Simulation summary

PBEsol on r2SCAN geometries gives Pt impurity in IrSi (iridium silicide) (Pnma, No. 62) (chemical potentials bounded by the elemental phases or spontaneous vacancy formation, competing compounds not considered) (remark: the same calculation in r2SCAN missed its lab check; this route is in doubt) an equilibrium activation energy for diffusion by the Ir vacancy mechanism, relative to its most stable site (Ir-rich limit) of 4.92 eV, an activation energy for Si-vacancy-mediated diffusion at equilibrium under Ir-rich conditions, referenced to the most stable site of 4.40 eV, an activation energy for Ir-vacancy-mediated diffusion at equilibrium under Si-rich conditions, referenced to the most stable site of 3.47 eV and an equilibrium activation energy for diffusion by the Si vacancy mechanism, relative to its most stable site (Si-rich limit) of 8.77 eV.